{"formula": "tetragonal (P42/nmc) phase of HfO2 doped with La on 6.25% of cation sites, with 1.56% of the O sites vacant for charge compensation", "case": "lattice-matched to the polar phase's (111) plane under -1% biaxial strain, own minimum-energy orientation, cation disorder from a single Hf30La2O63 SQS", "xc": "r²SCAN+rVV10", "remark": "the tetragonal cell is distorted, and is tetragonal only on average", "crystal density [g/cm³]": 10.276, "effective polar vibrational mode frequency [cm^-1]": 243}